First-principles data

amorphous In-Ga-O with In:Ga = 3:1, O atom (bonded to 3 In; 2.38 Å from the defect) at interstitial H (charge -1; as H on metal; nearest metals In at 2.0 Å, In at 2.1 Å, In at 2.1 Å, In at 2.4 Å and In at 4.0 Å)
functional: DFT-r2SCAN
remark: not checked against measurements; a learned potential made the glass; usually not the lowest form at this charge; without the cell's charged background, about 0.2 eV higher per unit of positive charge; with the core hole its sign may differ
initial-state O 1s core-level binding energy shift relative to the O average in the defect-free film: -0.21 eV
O 1s binding energy shift in the initial-state approximation, relative to the same atom without the defect: -0.24 eV

ZrF2* + H* → ZrF* + HF* step on the Si-terminated ZrSi2 (021) surface (cell axes ordered c < a < b)
functional: RPBE//rev-vdW-DF2
remark: the saddle is only one stage's, and another may be higher; DFT didn't follow the whole path
E_a relative to separately adsorbed reactants: 1.79 eV

tetragonal GaAlSb2 (P-4m2), Mn at an interstitial site (Mn(i)), alloy with ordered site occupancies
functional: r²SCAN+rVV10 with HSE06 band edges
remark: a lower state may be missing; spin-orbit coupling matters here, and is left out; less sure for a partly filled d or f shell
ε(2+/1+) − E_v: 0.50 eV
E_c − ε(2+/1+): 0.59 eV

monoclinic ZrO2 (P21/c), Al on Zr's site next to interstitial F, charge -1, spin 1/2, about C1 symmetry, nucleus: O with 3 Zr at 2.05 to 2.11 Å, 4.6 Å from the atom with the most spin
functional: DFT-HSE06
remark: this charge is never the stable one
integrated p spin density inside the atomic PAW sphere: 0.014 electrons

4H-SiC(0001), with one OH on each top Si atom, ordered monolayer of the aminosilane C14H16F17NSi (O-H* + R-SiMe2(NMe2) → O-SiMe2R* + HNMe2, R = 1H,1H,2H,2H-perfluorodecyl), 2.44 molecules per nm², 1 per cell
functional: rev-vdW-DF2
remark: this kind of calculation missed its lab check; on the hexagonally stacked one of this polytype's two terraces
ML thickness (top atom of uncoated substrate to top atom of film, leaving out H): 11.9 Å

perovskite CaTiO3 with 2 Bi for Ca and 2 Sc for Ti in 8 formula units, one quasi-random cell, stress-free, space group P1, pseudocubic axes a ≤ b ≤ c
functional: DFT (LDA)
remark: not checked against measurements; the perovskite cell's tilts and polarity may come from its cation order; the cell is polar, so this may be a frozen ferroelectric's response; includes local shifts around the defects
ionic polarisation using formal charges: 12.3 μC/cm²

gaseous Sr(allyl), name: (allyl)strontium
functional: binary-encounter-Bethe (BEB) theory on G0W0 levels//ωB97X-D3(BJ)
remark: not checked against measurements
total ionisation cross section σ_ion for 8 eV electrons: 2.39 Å²
total ionisation cross section σ_ion for 10 eV electrons: 4.03 Å²
total ionisation cross section σ_ion for 12 eV electrons: 5.32 Å²
total ionisation cross section σ_ion for 15 eV electrons: 7.20 Å²
total ionisation cross section σ_ion for 20 eV electrons: 9.81 Å²
total ionisation cross section σ_ion for 30 eV electrons: 12.7 Å²

reaction of the HF2⁻ anion with Si(OH)2F–OSi(OH)3 (model compound for SiO2) that cleaves the Si–O linkage in water, 1 additional explicit water molecule(s), etchant 1 mol/L, associative pathway
functional: LC-ωPBE-D3(BJ)/SMD//B3LYP-D4
remark: this method missed its lab check; the change with temperature is unreliable; with so few waters the barrier may be far off
log10 of the per-bond transition state theory rate in s⁻¹ at 80 °C in 1 M etchant: 5.5